Calculated properties

crystal	symmetry	system	theory	remark	result
α-quartz silicon(IV) oxide	P3₂21, trigonal	Zr at the Si position paired with S at the O position, net magnetization 0 μB (q = 0), 1 μB (q = -1)	r2SCAN	-	mass-weighted displacement ΔQ between the charge states (0/-1) 5.07 amu^½ Å; largest displacement of an atom between the charge states (0/-1) 0.37 Å
osmium (Os)	P6₃/mmc, hexagonal	unsupported 1.08-nm-thick nanosheet with (0001) faces, made, slab of 5 atomic layers, ordered Cl adlayer (7.7 atoms/nm²) on the top surface	PBEsol on rescaled r2SCAN geometries	this method missed its lab check on elements' work functions	work function (mean of the top and bottom faces) 5.20 eV
(101̄0) face of beta-Si₃N₄ carrying 4.5 NH₂ and 4.5 NH groups per square nanometer	-	etch step (*N)2Si(OH)2 + H2O(g) → (*N)Si(OH)3 + *NH (H2O breaking the Si-N back bond; once the site has reacted with 1 H2O), 1.32 nm² surface cell	r2SCAN+rVV10	not checked against measurements	adsorption energy before reaction (negative if bound) -0.66 eV; reaction energy (from the separated reactants to the product) -0.28 eV; reaction energy (from the separated reactants to the product, at the best site found) -0.57 eV
Si(NH₂)₂(OH)-N(SiH₃)₂ + N(CH₃)₄⁺/OH⁻ reaction in water (Si–N cleavage, silicon nitride cluster model)	-	3 additional explicit water molecules, 1 M preassociated etchant, alternative associative pathway, not the lowest path found	r2SCAN-D4/SMD//B3LYP-D4	this method missed its lab check; ωB97M-V's Si-N barriers are far below those from measured etch rates	Gibbs energy barrier at 25 °C (largest rise from the reactants or any minimum reached first) 63.7 kJ/mol
h-boron nitride	P6₃/mmc, hexagonal	O at the N position paired with C at the N position, at the measured lattice, charge 0, atom: O with 3 B at 1.45 to 1.54 Å, part of the defect	r2SCAN	-	Bader charge of O (ground state) -1.63 e
GaN(101̄0) with each surface Ga terminated by one F and each surface N by one H	-	etch step *GaF + *N + HF(g) + HF(g) → *GaF-F + *N-H + HF(g) (HF splitting its H-F bond over GaF and N, with a second HF as the proton's relay), 0.99 nm² surface cell	r2SCAN+rVV10	-	change in the cell's outward dipole (after the step, with any gaseous product gone, from the surface before the step) -0.08 e Å
gas-phase reaction Sb(C(CH3)3)Cl₂ → SbCl₂ + C(CH3)3	-	-	CCSD(T)//ωB97X-D3(BJ)	not checked against measurements	bond dissociation energy at 0 K 2.32 eV
(001)-oriented polar orthorhombic Hf₀.₅Zr₀.₅O₂ (space group Pca2_1) between short-circuited oxygen-terminated RuO₂(100) electrodes	-	8 cation planes thick, ordered alloy, rutile RuO2 strained to fit the film, abrupt single-domain model, polarization counted from cubic fluorite, with 1/2 H added for each outermost cation at its top interface, polarized toward the top interface	PBEsol with a finer k-mesh on r2SCAN+rVV10 geometries	the same calculation in HSE06 missed its lab check; an electrode reconstructed; sensitive to spin	electron barrier (interface that the polarization points away from) 3.11 eV; electron barrier (interface that the polarization points toward) 1.91 eV; hole barrier (interface that the polarization points away from) 0.92 eV; hole barrier (interface that the polarization points toward) 2.12 eV
hafnium zirconate (HfZrO₄)	Pc, monoclinic	Sc at the Hf position paired with La at the Zr position, polar orthorhombic phase, Hf and Zr in alternate (001) planes, charge -1, spin 1/2, about C1 symmetry, nucleus: Zr with 7 O at 2.03 to 2.28 Å, 2.09 Å from the atom with the most spin	DD-PBE0 on HSE06 geometries	this charge is never the stable one; the isotropic part lacks core polarization	axial ⁹¹Zr hyperfine coupling b (A∥ = a + 2b) -0.56 MHz
columbium (Nb)	Im3̄m, cubic	Cr_Nb at the 1/2⟨111⟩ screw dislocation, b = 1/2⟨111⟩, line direction ⟨111⟩, defect spacing of 8.5 Å along the line	PBEsol	-	distance from Cr to its nearest atom (in the bulk) 2.75 Å; Löwdin charge of Cr (in the bulk) 0.34 e
amorphous In2O3	-	In atom (bonded to 5 O and 1 H; to 6 O without the defect; 2.04 Å from the defect) at an O vacancy holding two H (charge +2; as one H on metal and a hydroxyl; the missing O was bonded to 3 In; nearest metals In at 2.2 Å, In at 2.3 Å, In at 2.4 Å, In at 3.2 Å and In at 3.2 Å)	r2SCAN	not checked against measurements; a learned potential made the glass; without the cell's charged background, about 0.2 eV higher per unit of positive charge; with the core hole its sign may differ	initial-state In 1s binding-energy shift (relative to its element's mean in the defect-free film) 0.20 eV; initial-state In 1s binding-energy shift (relative to the same atom without the defect) 0.40 eV
Al₄Sb₃As	P4̄3m, cubic	Ru at the Al position, ordered alloy	r2SCAN+rVV10	-	distance from the Ru atom to its nearest neighbour, As (charge +1) 2.41 Å; displacement of the Ru atom from the lattice site (charge +1) 0.09 Å; distance from the Ru atom to its nearest neighbour, As (charge 0) 2.44 Å; displacement of the Ru atom from the lattice site (charge 0) 0.15 Å
amorphous Ga-Zn oxide (Ga:Zn = 1:5)	-	Zn atom (bonded to 4 O; to 3 O without the defect; 3.34 Å from the defect) at interstitial H (charge +1; as a hydroxyl; nearest metals Zn at 2.4 Å, Zn at 2.4 Å, Zn at 2.5 Å, Zn at 2.5 Å and Zn at 2.7 Å)	r2SCAN	such values missed their lab check; a learned potential made the glass; the sign means little, as η is near 1	quadrupole coupling C_Q of ⁶⁷Zn -35.2 MHz; field-gradient asymmetry η 0.90
zinc-blende GaP	F-43m	Si on Ga's site next to a vacancy of Ga, charge -1, spin 1/2, about C1 symmetry, nucleus: P with 3 Ga at 2.31 to 2.33 Å, 3.63 Å from the atom with the most spin	r2SCAN on HSE06 geometries	rough, as it's sensitive to the k-mesh; the isotropic part lacks core polarization	isotropic ³¹P hyperfine coupling a 35.5 MHz; axial ³¹P hyperfine coupling b (A∥ = a + 2b) 5.51 MHz
the gas-phase ligand exchange CrO2Cl2 + AlI3 → CrO2ClI + AlClI2	-	-	ωB97M-V//ωB97X-D3(BJ)	not checked against measurements	reaction enthalpy at 298 K -21.5 kJ/mol; Gibbs energy of reaction at 100 °C and 1 bar -28.6 kJ/mol; Gibbs energy of reaction at 200 °C and 1 bar -30.6 kJ/mol; Gibbs energy of reaction at 300 °C and 1 bar -32.7 kJ/mol; Gibbs energy of reaction at 400 °C and 1 bar -34.9 kJ/mol
clean (110) surface of tantalum	-	O atom (in C5MoO5; bonded to C; one of 2 alike) of the adsorbed product of the step Mo(CO)6 → Mo(CO)5* + CO*, surface coverage 0.81 nm⁻²	r2SCAN on r2SCAN+rVV10 geometries	the product may have lower forms	Bader charge of O (ground state) -1.13 e; range of the initial-state O 1s shifts over the like atoms (highest less lowest) 0.28 eV